First-principles data

MgZn7S4Se4 [#1], neutral native selenium interstitial, 32-atom supercell, referenced to the pure elements / DFT-LDA (remark: doubtful: it includes the strain energy of another functional's geometry) / energy of formation: 1.65 eV
MgCdZn2O4 [P2/m], neutral Cd-on-Mg antisite, 32-atom cell, from the pure elements / r²SCAN-L (remark: doubtful: it includes the strain energy of another functional's geometry) / energy of formation: 3.30 eV
W3Mo2S10, neutral W-on-Mo antisite (site 1 of 2) in a sheet, 30-atom cell, from the pure elements / HSE06 hybrid DFT / energy of formation: 0.19 eV
K4AuCuAs2 [C2/m], neutral K vacancy, 32-atom cell, from the pure elements / PET-OMAD-S (machine-learned potential) / energy of formation: 0.88 eV
Sc3PdCu8 [#156], neutral palladium-on-copper antisite (site 3 of 4), 36-atom supercell, referenced to the pure elements / DFT (PBEsol) / energy of formation: -0.78 eV
InAl3AsSb3 [#38], neutral arsenic-on-indium antisite, 32-atom supercell, referenced to the pure elements / r²SCAN+rVV10 / energy of formation: 1.82 eV
W8Cr [#139], neutral tungsten vacancy (14-fold site), 27-atom supercell, W-rich conditions / PET-MAD-S 1.6 (machine-learned potential) / energy of formation: 3.08 eV
Cr2RhN [#187], neutral nitrogen-on-chromium antisite, 36-atom supercell, referenced to the pure elements / DFT (PBEsol) / energy of formation: 3.49 eV
InAlB2N4 [#6], neutral boron vacancy (site 1 of 2), 32-atom supercell, referenced to the pure elements / DFT-LDA (remark: doubtful: it includes the strain energy of another functional's geometry) / energy of formation: 7.02 eV
KNaWO2F4 [#129], neutral tungsten-on-sodium antisite, 36-atom supercell, referenced to the pure elements / r2SCAN meta-GGA (remark: doubtful) / energy of formation: 3.85 eV
WTiMo2Te8 [#1], neutral titanium-on-molybdenum antisite (site 1 of 2), 24-atom supercell, referenced to the pure elements / MS0 (remark: doubtful: it includes the strain energy of another functional's geometry) / energy of formation: -0.61 eV
TiSn4S9Se [P1], neutral S vacancy (site 5 of 9), 30-atom cell, from the pure elements / rVV10 / energy of formation: 1.54 eV
ZrTaV2Ge2 [P4mm], neutral Ge vacancy (next to 4 Ta, 4 V and 1 Zr), 24-atom cell, from the pure elements / HSE06 hybrid DFT (remark: doubtful: it includes the strain energy of another functional's geometry) / energy of formation: 4.53 eV
Rh2AsBi [P21/c], neutral As-on-Bi antisite, 32-atom cell, from the pure elements / r2SCAN meta-GGA / energy of formation: -0.13 eV
Mg6La2Si3 [#157], neutral silicon vacancy, 66-atom supercell, referenced to the pure elements / AM05 (remark: doubtful: it includes the strain energy of another functional's geometry) / energy of formation: 1.77 eV
In2Al6As3Sb5 [#160], neutral arsenic-on-antimony antisite (site 3 of 5), 48-atom supercell, referenced to the pure elements / DFT-LDA (remark: doubtful: it includes the strain energy of another functional's geometry) / energy of formation: -0.30 eV